Relaxed structures from a DFT study of an adlayer of HCOO on Rh(100)

They can include metastable forms and reference structures, such as a clean host or a free molecule. Learned potentials proposed many of the starting structures, and made any amorphous part.

A slab (C5H5O10Rh80), relaxed in rev-vdW-DF2 with the first 48 atoms held:
100
Lattice="10.7803 0 0 0 10.7803 0 0 0 25" pbc="T T F"
Rh 0 0 6
Rh 2.695 0 6
Rh 5.39 0 6
Rh 8.085 0 6
Rh 0 2.695 6
Rh 2.695 2.695 6
Rh 5.39 2.695 6
Rh 8.085 2.695 6
Rh 0 5.39 6
Rh 2.695 5.39 6
Rh 5.39 5.39 6
Rh 8.085 5.39 6
Rh 0 8.085 6
Rh 2.695 8.085 6
Rh 5.39 8.085 6
Rh 8.085 8.085 6
Rh 1.347 1.347 7.906
Rh 4.043 1.347 7.906
Rh 6.738 1.347 7.906
Rh 9.433 1.347 7.906
Rh 1.347 4.043 7.906
Rh 4.043 4.043 7.906
Rh 6.738 4.043 7.906
Rh 9.433 4.043 7.906
Rh 1.347 6.738 7.906
Rh 4.043 6.738 7.906
Rh 6.738 6.738 7.906
Rh 9.433 6.738 7.906
Rh 1.347 9.433 7.906
Rh 4.043 9.433 7.906
Rh 6.738 9.433 7.906
Rh 9.433 9.433 7.906
Rh 0 0 9.811
Rh 2.695 0 9.811
Rh 5.39 0 9.811
Rh 8.085 0 9.811
Rh 0 2.695 9.811
Rh 2.695 2.695 9.811
Rh 5.39 2.695 9.811
Rh 8.085 2.695 9.811
Rh 0 5.39 9.811
Rh 2.695 5.39 9.811
Rh 5.39 5.39 9.811
Rh 8.085 5.39 9.811
Rh 0 8.085 9.811
Rh 2.695 8.085 9.811
Rh 5.39 8.085 9.811
Rh 8.085 8.085 9.811
Rh 1.335 1.339 11.71
Rh 9.435 1.339 11.741
Rh 4.043 1.351 11.696
Rh 6.751 1.35 11.723
Rh 6.746 4.041 11.74
Rh 9.415 4.04 11.749
Rh 1.341 4.057 11.729
Rh 4.045 4.061 11.726
Rh 6.723 6.739 11.74
Rh 9.448 6.73 11.744
Rh 1.346 9.425 11.737
Rh 4.042 9.417 11.725
Rh 6.738 9.433 11.724
Rh 9.43 9.443 11.741
Rh 4.038 6.722 11.758
Rh 1.357 6.758 11.763
Rh 2.711 0.031 13.519
Rh 5.376 0.014 13.518
Rh 0.019 2.687 13.527
Rh 2.701 2.677 13.523
Rh 5.364 2.673 13.526
Rh 8.079 8.091 13.519
Rh 0.015 0.038 13.611
Rh 8.081 2.713 13.62
Rh 2.716 5.366 13.618
Rh 5.369 5.373 13.611
Rh 8.109 5.4 13.603
Rh 10.758 5.374 13.606
Rh 2.68 8.106 13.616
Rh 5.423 8.101 13.611
Rh 10.767 8.064 13.611
Rh 8.072 10.75 13.61
O 7.929 0.177 15.682
O 8.011 2.45 15.69
O 0.199 5.236 15.66
O 5.629 5.177 15.664
O 2.471 5.293 15.68
O 7.871 5.552 15.652
O 5.211 8.215 15.682
O 2.94 8.32 15.681
O 10.665 8.327 15.667
O 0.191 10.58 15.675
C 7.959 1.311 16.24
C 1.329 5.269 16.224
C 6.755 5.354 16.213
C 4.076 8.277 16.235
C 0.052 9.448 16.226
H 7.933 1.309 17.347
H 1.317 5.268 17.33
H 6.766 5.335 17.319
H 4.078 8.306 17.342
H 0.078 9.44 17.332

A slab (C6H6O12Rh80), relaxed in rev-vdW-DF2 with the first 48 atoms held:
104
Lattice="10.7803 0 0 0 10.7803 0 0 0 25" pbc="T T F"
Rh 0 0 6
Rh 2.695 0 6
Rh 5.39 0 6
Rh 8.085 0 6
Rh 0 2.695 6
Rh 2.695 2.695 6
Rh 5.39 2.695 6
Rh 8.085 2.695 6
Rh 0 5.39 6
Rh 2.695 5.39 6
Rh 5.39 5.39 6
Rh 8.085 5.39 6
Rh 0 8.085 6
Rh 2.695 8.085 6
Rh 5.39 8.085 6
Rh 8.085 8.085 6
Rh 1.347 1.347 7.906
Rh 4.043 1.347 7.906
Rh 6.738 1.347 7.906
Rh 9.433 1.347 7.906
Rh 1.347 4.043 7.906
Rh 4.043 4.043 7.906
Rh 6.738 4.043 7.906
Rh 9.433 4.043 7.906
Rh 1.347 6.738 7.906
Rh 4.043 6.738 7.906
Rh 6.738 6.738 7.906
Rh 9.433 6.738 7.906
Rh 1.347 9.433 7.906
Rh 4.043 9.433 7.906
Rh 6.738 9.433 7.906
Rh 9.433 9.433 7.906
Rh 0 0 9.811
Rh 2.695 0 9.811
Rh 5.39 0 9.811
Rh 8.085 0 9.811
Rh 0 2.695 9.811
Rh 2.695 2.695 9.811
Rh 5.39 2.695 9.811
Rh 8.085 2.695 9.811
Rh 0 5.39 9.811
Rh 2.695 5.39 9.811
Rh 5.39 5.39 9.811
Rh 8.085 5.39 9.811
Rh 0 8.085 9.811
Rh 2.695 8.085 9.811
Rh 5.39 8.085 9.811
Rh 8.085 8.085 9.811
Rh 4.041 1.343 11.731
Rh 6.721 1.332 11.746
Rh 1.331 1.363 11.746
Rh 9.431 1.353 11.731
Rh 4.037 4.044 11.729
Rh 6.733 4.04 11.715
Rh 9.433 4.054 11.738
Rh 1.346 6.721 11.728
Rh 4.046 6.749 11.731
Rh 9.436 6.726 11.731
Rh 6.737 6.754 11.728
Rh 1.343 9.436 11.715
Rh 4.043 9.422 11.738
Rh 9.428 9.431 11.729
Rh 1.366 4.041 11.754
Rh 6.756 9.434 11.755
Rh 8.072 2.703 13.517
Rh 5.399 5.392 13.511
Rh 0.009 8.084 13.512
Rh 2.682 10.773 13.517
Rh 5.377 0.026 13.609
Rh 8.065 0.013 13.611
Rh 2.675 2.682 13.611
Rh 5.423 2.704 13.6
Rh 10.767 2.669 13.609
Rh 0.001 5.421 13.609
Rh 2.707 5.371 13.601
Rh 8.074 5.356 13.599
Rh 2.684 8.12 13.599
Rh 5.391 8.055 13.609
Rh 8.097 8.104 13.601
Rh 0.033 10.771 13.601
O 8.333 0.132 15.667
O 2.943 2.568 15.667
O 5.195 2.879 15.654
O 10.575 2.929 15.667
O 0.03 5.19 15.683
O 2.98 5.65 15.656
O 7.874 5.608 15.661
O 8.374 7.826 15.655
O 2.48 7.868 15.66
O 5.419 8.286 15.683
O 5.184 10.547 15.667
O 10.586 10.601 15.654
C 4.072 2.729 16.215
C 10.682 4.056 16.229
C 8.133 6.716 16.213
C 2.737 6.76 16.213
C 5.291 9.42 16.23
C 9.463 10.753 16.215
H 4.078 2.74 17.321
H 10.657 4.048 17.336
H 8.151 6.714 17.32
H 2.752 6.761 17.32
H 5.265 9.428 17.337
H 9.469 10.746 17.321

A slab (C6H6O12Rh80), relaxed in rev-vdW-DF2 with the first 48 atoms held:
104
Lattice="10.7803 0 0 0 10.7803 0 0 0 25" pbc="T T F"
Rh 0 0 6
Rh 2.695 0 6
Rh 5.39 0 6
Rh 8.085 0 6
Rh 0 2.695 6
Rh 2.695 2.695 6
Rh 5.39 2.695 6
Rh 8.085 2.695 6
Rh 0 5.39 6
Rh 2.695 5.39 6
Rh 5.39 5.39 6
Rh 8.085 5.39 6
Rh 0 8.085 6
Rh 2.695 8.085 6
Rh 5.39 8.085 6
Rh 8.085 8.085 6
Rh 1.347 1.347 7.906
Rh 4.043 1.347 7.906
Rh 6.738 1.347 7.906
Rh 9.433 1.347 7.906
Rh 1.347 4.043 7.906
Rh 4.043 4.043 7.906
Rh 6.738 4.043 7.906
Rh 9.433 4.043 7.906
Rh 1.347 6.738 7.906
Rh 4.043 6.738 7.906
Rh 6.738 6.738 7.906
Rh 9.433 6.738 7.906
Rh 1.347 9.433 7.906
Rh 4.043 9.433 7.906
Rh 6.738 9.433 7.906
Rh 9.433 9.433 7.906
Rh 0 0 9.811
Rh 2.695 0 9.811
Rh 5.39 0 9.811
Rh 8.085 0 9.811
Rh 0 2.695 9.811
Rh 2.695 2.695 9.811
Rh 5.39 2.695 9.811
Rh 8.085 2.695 9.811
Rh 0 5.39 9.811
Rh 2.695 5.39 9.811
Rh 5.39 5.39 9.811
Rh 8.085 5.39 9.811
Rh 0 8.085 9.811
Rh 2.695 8.085 9.811
Rh 5.39 8.085 9.811
Rh 8.085 8.085 9.811
Rh 4.04 1.346 11.726
Rh 9.443 1.339 11.735
Rh 6.735 1.365 11.726
Rh 1.348 4.042 11.715
Rh 4.055 4.048 11.731
Rh 9.421 4.037 11.731
Rh 4.033 6.745 11.734
Rh 6.741 6.72 11.725
Rh 9.436 6.739 11.726
Rh 1.348 9.433 11.738
Rh 4.05 9.417 11.737
Rh 6.738 9.433 11.709
Rh 9.427 9.448 11.737
Rh 1.367 1.331 11.752
Rh 6.738 4.042 11.771
Rh 1.328 6.754 11.752
Rh 0.011 2.694 13.519
Rh 2.684 5.391 13.519
Rh 8.075 8.097 13.511
Rh 5.401 10.769 13.511
Rh 0.005 0.03 13.617
Rh 2.7 0.027 13.602
Rh 2.663 2.709 13.601
Rh 5.41 2.684 13.606
Rh 8.101 2.718 13.607
Rh 0.033 5.376 13.601
Rh 5.375 5.366 13.607
Rh 8.066 5.401 13.605
Rh 2.69 8.055 13.617
Rh 5.399 8.111 13.594
Rh 10.775 8.058 13.603
Rh 8.077 10.754 13.595
O 5.699 7.864 15.649
O 10.349 8.309 15.64
O 3.151 10.555 15.635
O 7.79 0.22 15.651
O 5.143 2.491 15.658
O 8.219 2.453 15.666
O 2.9 2.859 15.657
O 10.576 5.218 15.656
O 5.264 5.632 15.666
O 8.334 5.589 15.659
O 2.756 8.317 15.689
O 10.738 10.548 15.689
C 7.975 1.339 16.213
C 4.018 2.665 16.213
C 9.458 5.411 16.213
C 5.513 6.745 16.212
C 3.034 9.434 16.212
C 10.471 9.43 16.215
H 7.921 1.343 17.319
H 4.014 2.649 17.319
H 9.462 5.421 17.319
H 5.573 6.74 17.317
H 3.193 9.434 17.308
H 10.33 9.428 17.314

A slab (C6H6O12Rh80), relaxed in rev-vdW-DF2 with the first 48 atoms held:
104
Lattice="10.7803 0 0 0 10.7803 0 0 0 25" pbc="T T F"
Rh 0 0 6
Rh 2.695 0 6
Rh 5.39 0 6
Rh 8.085 0 6
Rh 0 2.695 6
Rh 2.695 2.695 6
Rh 5.39 2.695 6
Rh 8.085 2.695 6
Rh 0 5.39 6
Rh 2.695 5.39 6
Rh 5.39 5.39 6
Rh 8.085 5.39 6
Rh 0 8.085 6
Rh 2.695 8.085 6
Rh 5.39 8.085 6
Rh 8.085 8.085 6
Rh 1.347 1.347 7.906
Rh 4.043 1.347 7.906
Rh 6.738 1.347 7.906
Rh 9.433 1.347 7.906
Rh 1.347 4.043 7.906
Rh 4.043 4.043 7.906
Rh 6.738 4.043 7.906
Rh 9.433 4.043 7.906
Rh 1.347 6.738 7.906
Rh 4.043 6.738 7.906
Rh 6.738 6.738 7.906
Rh 9.433 6.738 7.906
Rh 1.347 9.433 7.906
Rh 4.043 9.433 7.906
Rh 6.738 9.433 7.906
Rh 9.433 9.433 7.906
Rh 0 0 9.811
Rh 2.695 0 9.811
Rh 5.39 0 9.811
Rh 8.085 0 9.811
Rh 0 2.695 9.811
Rh 2.695 2.695 9.811
Rh 5.39 2.695 9.811
Rh 8.085 2.695 9.811
Rh 0 5.39 9.811
Rh 2.695 5.39 9.811
Rh 5.39 5.39 9.811
Rh 8.085 5.39 9.811
Rh 0 8.085 9.811
Rh 2.695 8.085 9.811
Rh 5.39 8.085 9.811
Rh 8.085 8.085 9.811
Rh 1.342 1.345 11.713
Rh 9.436 1.339 11.735
Rh 4.043 1.358 11.716
Rh 6.745 1.353 11.725
Rh 1.359 4.045 11.738
Rh 9.418 4.048 11.74
Rh 4.046 4.055 11.748
Rh 4.04 6.725 11.748
Rh 6.726 6.735 11.738
Rh 9.447 6.732 11.74
Rh 1.341 9.427 11.725
Rh 4.043 9.422 11.716
Rh 6.743 9.436 11.714
Rh 9.43 9.441 11.735
Rh 6.73 4.024 11.758
Rh 1.355 6.756 11.758
Rh 2.703 0.009 13.506
Rh 0.007 2.689 13.517
Rh 8.078 8.091 13.517
Rh 5.383 10.771 13.506
Rh 0.009 0.034 13.606
Rh 2.661 2.683 13.6
Rh 5.405 2.675 13.604
Rh 8.097 2.715 13.608
Rh 2.713 5.39 13.613
Rh 5.373 5.39 13.613
Rh 8.11 5.402 13.602
Rh 10.755 5.378 13.603
Rh 2.68 8.105 13.604
Rh 5.425 8.098 13.6
Rh 10.769 8.065 13.608
Rh 8.076 10.746 13.606
O 7.904 0.198 15.67
O 5.145 2.37 15.662
O 2.873 2.469 15.666
O 8.197 2.453 15.667
O 0.207 5.219 15.653
O 5.616 5.341 15.673
O 2.469 5.434 15.674
O 7.879 5.557 15.653
O 5.212 8.306 15.667
O 10.67 8.326 15.667
O 2.94 8.405 15.663
O 0.184 10.581 15.669
C 8.038 1.329 16.222
C 4.008 2.39 16.217
C 1.333 5.324 16.217
C 6.753 5.45 16.217
C 4.077 8.385 16.218
C 0.05 9.45 16.222
H 8.016 1.334 17.329
H 4.006 2.319 17.323
H 1.321 5.314 17.324
H 6.765 5.457 17.324
H 4.08 8.454 17.323
H 0.074 9.445 17.329

A slab (C6H6O12Rh80), relaxed in rev-vdW-DF2 with the first 48 atoms held:
104
Lattice="10.7803 0 0 0 10.7803 0 0 0 25" pbc="T T F"
Rh 0 0 6
Rh 2.695 0 6
Rh 5.39 0 6
Rh 8.085 0 6
Rh 0 2.695 6
Rh 2.695 2.695 6
Rh 5.39 2.695 6
Rh 8.085 2.695 6
Rh 0 5.39 6
Rh 2.695 5.39 6
Rh 5.39 5.39 6
Rh 8.085 5.39 6
Rh 0 8.085 6
Rh 2.695 8.085 6
Rh 5.39 8.085 6
Rh 8.085 8.085 6
Rh 1.347 1.347 7.906
Rh 4.043 1.347 7.906
Rh 6.738 1.347 7.906
Rh 9.433 1.347 7.906
Rh 1.347 4.043 7.906
Rh 4.043 4.043 7.906
Rh 6.738 4.043 7.906
Rh 9.433 4.043 7.906
Rh 1.347 6.738 7.906
Rh 4.043 6.738 7.906
Rh 6.738 6.738 7.906
Rh 9.433 6.738 7.906
Rh 1.347 9.433 7.906
Rh 4.043 9.433 7.906
Rh 6.738 9.433 7.906
Rh 9.433 9.433 7.906
Rh 0 0 9.811
Rh 2.695 0 9.811
Rh 5.39 0 9.811
Rh 8.085 0 9.811
Rh 0 2.695 9.811
Rh 2.695 2.695 9.811
Rh 5.39 2.695 9.811
Rh 8.085 2.695 9.811
Rh 0 5.39 9.811
Rh 2.695 5.39 9.811
Rh 5.39 5.39 9.811
Rh 8.085 5.39 9.811
Rh 0 8.085 9.811
Rh 2.695 8.085 9.811
Rh 5.39 8.085 9.811
Rh 8.085 8.085 9.811
Rh 6.719 1.346 11.729
Rh 9.451 1.349 11.729
Rh 4.043 4.036 11.728
Rh 6.738 4.047 11.715
Rh 9.432 4.052 11.738
Rh 1.342 6.723 11.725
Rh 9.431 6.725 11.731
Rh 4.048 6.752 11.725
Rh 6.739 6.75 11.731
Rh 1.347 9.439 11.728
Rh 6.737 9.423 11.738
Rh 9.432 9.428 11.715
Rh 4.037 1.326 11.752
Rh 1.353 1.369 11.752
Rh 1.362 4.045 11.754
Rh 4.028 9.43 11.754
Rh 8.093 0.012 13.522
Rh 8.077 2.683 13.522
Rh 5.399 5.392 13.51
Rh 10.77 8.083 13.509
Rh 5.41 0.026 13.612
Rh 2.681 2.7 13.608
Rh 5.433 2.703 13.601
Rh 10.76 2.669 13.612
Rh 0 5.422 13.607
Rh 2.71 5.376 13.589
Rh 8.077 5.353 13.606
Rh 2.68 8.099 13.589
Rh 5.39 8.054 13.608
Rh 8.092 8.123 13.606
Rh 2.709 10.775 13.608
Rh 10.737 10.773 13.601
O 3.006 5.648 15.645
O 2.373 7.826 15.643
O 2.945 2.757 15.665
O 5.212 2.912 15.652
O 10.671 2.931 15.673
O 0.053 5.198 15.681
O 7.874 5.62 15.664
O 8.293 7.856 15.664
O 5.334 8.277 15.681
O 5.499 10.544 15.673
O 0.176 10.564 15.653
O 2.444 10.719 15.665
C 4.079 2.858 16.212
C 10.76 4.061 16.231
C 2.688 6.737 16.203
C 8.083 6.738 16.217
C 5.411 9.414 16.231
C 1.309 10.62 16.212
H 4.085 2.907 17.318
H 10.77 4.053 17.338
H 2.684 6.736 17.31
H 8.082 6.738 17.325
H 5.405 9.421 17.338
H 1.303 10.573 17.318

A slab (C8H8O16Rh80), relaxed in rev-vdW-DF2 with the first 48 atoms held:
112
Lattice="10.7803 0 0 0 10.7803 0 0 0 25" pbc="T T F"
Rh 0 0 6
Rh 2.695 0 6
Rh 5.39 0 6
Rh 8.085 0 6
Rh 0 2.695 6
Rh 2.695 2.695 6
Rh 5.39 2.695 6
Rh 8.085 2.695 6
Rh 0 5.39 6
Rh 2.695 5.39 6
Rh 5.39 5.39 6
Rh 8.085 5.39 6
Rh 0 8.085 6
Rh 2.695 8.085 6
Rh 5.39 8.085 6
Rh 8.085 8.085 6
Rh 1.347 1.347 7.906
Rh 4.043 1.347 7.906
Rh 6.738 1.347 7.906
Rh 9.433 1.347 7.906
Rh 1.347 4.043 7.906
Rh 4.043 4.043 7.906
Rh 6.738 4.043 7.906
Rh 9.433 4.043 7.906
Rh 1.347 6.738 7.906
Rh 4.043 6.738 7.906
Rh 6.738 6.738 7.906
Rh 9.433 6.738 7.906
Rh 1.347 9.433 7.906
Rh 4.043 9.433 7.906
Rh 6.738 9.433 7.906
Rh 9.433 9.433 7.906
Rh 0 0 9.811
Rh 2.695 0 9.811
Rh 5.39 0 9.811
Rh 8.085 0 9.811
Rh 0 2.695 9.811
Rh 2.695 2.695 9.811
Rh 5.39 2.695 9.811
Rh 8.085 2.695 9.811
Rh 0 5.39 9.811
Rh 2.695 5.39 9.811
Rh 5.39 5.39 9.811
Rh 8.085 5.39 9.811
Rh 0 8.085 9.811
Rh 2.695 8.085 9.811
Rh 5.39 8.085 9.811
Rh 8.085 8.085 9.811
Rh 1.354 1.335 11.734
Rh 9.445 1.341 11.734
Rh 4.036 1.359 11.734
Rh 6.726 1.354 11.734
Rh 4.031 4.049 11.734
Rh 6.75 4.036 11.734
Rh 9.439 4.03 11.734
Rh 1.341 4.054 11.734
Rh 1.336 6.744 11.734
Rh 4.055 6.731 11.734
Rh 6.745 6.725 11.734
Rh 9.426 6.749 11.734
Rh 1.36 9.426 11.734
Rh 4.049 9.42 11.734
Rh 6.731 9.444 11.734
Rh 9.421 9.439 11.734
Rh 0.007 0.015 13.585
Rh 5.405 0.006 13.585
Rh 2.71 2.7 13.586
Rh 5.385 2.68 13.586
Rh 8.092 2.71 13.585
Rh 10.765 2.689 13.586
Rh 0.015 5.396 13.585
Rh 2.69 5.375 13.585
Rh 5.398 5.405 13.585
Rh 8.071 5.384 13.586
Rh 2.702 8.1 13.585
Rh 5.376 8.079 13.586
Rh 8.1 8.091 13.586
Rh 10.775 8.071 13.586
Rh 2.68 10.774 13.586
Rh 8.08 10.765 13.586
O 5.178 0.051 15.643
O 8.038 0.213 15.643
O 8.136 2.478 15.642
O 0.216 2.648 15.643
O 2.481 2.746 15.643
O 5.34 2.909 15.644
O 5.442 5.174 15.643
O 8.304 5.341 15.643
O 10.569 5.442 15.643
O 2.648 5.602 15.644
O 2.747 7.867 15.643
O 5.607 8.038 15.643
O 7.872 8.137 15.643
O 10.731 8.3 15.643
O 0.051 10.565 15.642
O 2.913 10.73 15.643
C 4.045 0.001 16.198
C 8.088 1.346 16.198
C 1.348 2.7 16.198
C 5.391 4.042 16.198
C 9.436 5.392 16.198
C 2.699 6.735 16.198
C 6.739 8.09 16.198
C 0.002 9.432 16.197
H 4.046 0.003 17.305
H 8.089 1.346 17.305
H 1.348 2.707 17.305
H 5.39 4.043 17.305
H 9.437 5.396 17.305
H 2.701 6.735 17.305
H 6.739 8.098 17.305
H 0.001 9.433 17.305

A slab (C8H8O16Rh80), relaxed in rev-vdW-DF2 with the first 48 atoms held:
112
Lattice="10.7803 0 0 0 10.7803 0 0 0 25" pbc="T T F"
Rh 0 0 6
Rh 2.695 0 6
Rh 5.39 0 6
Rh 8.085 0 6
Rh 0 2.695 6
Rh 2.695 2.695 6
Rh 5.39 2.695 6
Rh 8.085 2.695 6
Rh 0 5.39 6
Rh 2.695 5.39 6
Rh 5.39 5.39 6
Rh 8.085 5.39 6
Rh 0 8.085 6
Rh 2.695 8.085 6
Rh 5.39 8.085 6
Rh 8.085 8.085 6
Rh 1.347 1.347 7.906
Rh 4.043 1.347 7.906
Rh 6.738 1.347 7.906
Rh 9.433 1.347 7.906
Rh 1.347 4.043 7.906
Rh 4.043 4.043 7.906
Rh 6.738 4.043 7.906
Rh 9.433 4.043 7.906
Rh 1.347 6.738 7.906
Rh 4.043 6.738 7.906
Rh 6.738 6.738 7.906
Rh 9.433 6.738 7.906
Rh 1.347 9.433 7.906
Rh 4.043 9.433 7.906
Rh 6.738 9.433 7.906
Rh 9.433 9.433 7.906
Rh 0 0 9.811
Rh 2.695 0 9.811
Rh 5.39 0 9.811
Rh 8.085 0 9.811
Rh 0 2.695 9.811
Rh 2.695 2.695 9.811
Rh 5.39 2.695 9.811
Rh 8.085 2.695 9.811
Rh 0 5.39 9.811
Rh 2.695 5.39 9.811
Rh 5.39 5.39 9.811
Rh 8.085 5.39 9.811
Rh 0 8.085 9.811
Rh 2.695 8.085 9.811
Rh 5.39 8.085 9.811
Rh 8.085 8.085 9.811
Rh 1.348 1.341 11.735
Rh 6.738 1.342 11.735
Rh 4.043 1.354 11.735
Rh 9.433 1.354 11.735
Rh 1.348 4.049 11.735
Rh 4.043 4.037 11.735
Rh 6.738 4.049 11.735
Rh 9.433 4.037 11.735
Rh 1.348 6.732 11.735
Rh 4.043 6.744 11.735
Rh 6.738 6.732 11.735
Rh 9.433 6.744 11.735
Rh 1.348 9.439 11.735
Rh 4.043 9.427 11.735
Rh 6.738 9.439 11.735
Rh 9.433 9.427 11.735
Rh 0.022 0.001 13.589
Rh 2.674 0.001 13.589
Rh 5.412 0.001 13.589
Rh 8.064 0.001 13.589
Rh 2.716 2.696 13.589
Rh 5.369 2.696 13.589
Rh 8.106 2.696 13.589
Rh 10.759 2.696 13.589
Rh 0.021 5.391 13.589
Rh 2.674 5.391 13.589
Rh 5.412 5.391 13.589
Rh 8.064 5.391 13.589
Rh 2.716 8.086 13.589
Rh 5.369 8.086 13.589
Rh 8.106 8.086 13.589
Rh 10.759 8.086 13.589
O 2.909 0.008 15.645
O 5.178 0.008 15.645
O 8.298 0.008 15.645
O 10.568 0.008 15.645
O 0.213 2.703 15.645
O 2.482 2.703 15.644
O 5.603 2.703 15.645
O 7.872 2.703 15.645
O 2.908 5.399 15.645
O 5.177 5.399 15.645
O 8.298 5.398 15.645
O 10.567 5.398 15.645
O 0.213 8.093 15.645
O 2.482 8.093 15.645
O 5.603 8.093 15.645
O 7.872 8.093 15.645
C 4.043 0.012 16.198
C 9.433 0.012 16.198
C 1.347 2.708 16.198
C 6.738 2.708 16.198
C 4.043 5.403 16.198
C 9.433 5.402 16.198
C 1.347 8.098 16.198
C 6.738 8.098 16.198
H 4.043 0.021 17.306
H 9.433 0.02 17.306
H 1.347 2.716 17.305
H 6.738 2.716 17.306
H 4.043 5.411 17.306
H 9.433 5.41 17.306
H 1.347 8.106 17.306
H 6.738 8.106 17.306

A slab (C8H8O16Rh80), relaxed in rev-vdW-DF2 with the first 48 atoms held:
112
Lattice="10.7803 0 0 0 10.7803 0 0 0 25" pbc="T T F"
Rh 0 0 6
Rh 2.695 0 6
Rh 5.39 0 6
Rh 8.085 0 6
Rh 0 2.695 6
Rh 2.695 2.695 6
Rh 5.39 2.695 6
Rh 8.085 2.695 6
Rh 0 5.39 6
Rh 2.695 5.39 6
Rh 5.39 5.39 6
Rh 8.085 5.39 6
Rh 0 8.085 6
Rh 2.695 8.085 6
Rh 5.39 8.085 6
Rh 8.085 8.085 6
Rh 1.347 1.347 7.906
Rh 4.043 1.347 7.906
Rh 6.738 1.347 7.906
Rh 9.433 1.347 7.906
Rh 1.347 4.043 7.906
Rh 4.043 4.043 7.906
Rh 6.738 4.043 7.906
Rh 9.433 4.043 7.906
Rh 1.347 6.738 7.906
Rh 4.043 6.738 7.906
Rh 6.738 6.738 7.906
Rh 9.433 6.738 7.906
Rh 1.347 9.433 7.906
Rh 4.043 9.433 7.906
Rh 6.738 9.433 7.906
Rh 9.433 9.433 7.906
Rh 0 0 9.811
Rh 2.695 0 9.811
Rh 5.39 0 9.811
Rh 8.085 0 9.811
Rh 0 2.695 9.811
Rh 2.695 2.695 9.811
Rh 5.39 2.695 9.811
Rh 8.085 2.695 9.811
Rh 0 5.39 9.811
Rh 2.695 5.39 9.811
Rh 5.39 5.39 9.811
Rh 8.085 5.39 9.811
Rh 0 8.085 9.811
Rh 2.695 8.085 9.811
Rh 5.39 8.085 9.811
Rh 8.085 8.085 9.811
Rh 1.341 1.348 11.731
Rh 4.061 1.347 11.736
Rh 6.751 1.347 11.727
Rh 9.433 1.348 11.744
Rh 1.355 4.036 11.735
Rh 4.047 4.028 11.733
Rh 9.425 4.049 11.735
Rh 6.733 4.057 11.733
Rh 1.347 6.738 11.744
Rh 4.03 6.738 11.727
Rh 6.719 6.738 11.736
Rh 9.44 6.738 11.731
Rh 1.355 9.439 11.735
Rh 4.047 9.447 11.733
Rh 6.733 9.418 11.733
Rh 9.425 9.427 11.735
Rh 0.002 0.021 13.591
Rh 5.388 0.005 13.589
Rh 8.114 0 13.584
Rh 0.002 2.674 13.591
Rh 2.703 2.707 13.584
Rh 5.388 2.69 13.589
Rh 8.114 2.695 13.584
Rh 2.667 5.39 13.584
Rh 5.392 5.395 13.589
Rh 8.078 5.378 13.584
Rh 10.778 5.412 13.591
Rh 2.667 8.085 13.584
Rh 5.392 8.08 13.589
Rh 8.078 8.097 13.584
Rh 10.778 8.064 13.591
Rh 2.703 10.768 13.584
O 2.813 0.216 15.641
O 2.813 2.48 15.641
O 7.928 2.821 15.636
O 0.011 2.907 15.639
O 10.77 5.178 15.639
O 2.853 5.265 15.636
O 7.968 5.606 15.641
O 7.967 7.87 15.641
O 2.852 8.211 15.636
O 10.769 8.297 15.639
O 0.011 10.568 15.639
O 7.928 10.655 15.636
O 5.664 2.739 15.652
O 5.117 5.344 15.652
O 5.117 8.129 15.652
O 5.663 10.734 15.652
C 2.839 1.348 16.197
C 6.797 2.853 16.196
C 0 4.042 16.192
C 3.984 5.23 16.196
C 7.942 6.738 16.197
C 3.983 8.244 16.196
C 0 9.432 16.192
C 6.797 10.62 16.196
H 2.888 1.348 17.303
H 6.803 2.979 17.297
H 0 4.042 17.299
H 3.978 5.104 17.297
H 7.892 6.738 17.303
H 3.977 8.37 17.297
H 0 9.432 17.299
H 6.803 10.493 17.296
